Computed values

A full inhibitor layer of benzaldehyde (bound by benzaldehyde → C7H5O* + ½ H2) on pristine Cu(111) (1.48 nm² slab cell, inhibitor loading 4.7 molecules/nm²) was studied in r2SCAN+rVV10 (remark: the full layer is unfavourable at 200 °C and 100 Pa; this layer may not form), where its ⟨d(O–Cu)⟩ for bonds to the surface equals 2.08 Å, its ⟨d(C–Cu)⟩ for bonds to the surface equals 1.94 Å, its mean charge of a molecule's largest adsorbed fragment from Bader analysis equals -0.43 e and its change in surface dipole moment per simulation cell from the uninhibited surface (positive when its positive end faces outward) equals 1.53 e Å.